Calculated properties

## CaMgY2, (110) film, about 8 Å thick (on the ordered crystal's own axes), with Ba for the outermost Ca
PBEsol results
average nearest-neighbor distance ⟨d_NN⟩: 3.274 Å
thickness d from the bottommost to the topmost atom: 6.657 Å
nearest-neighbour separation between a substitutional atom and the host film: 3.839 Å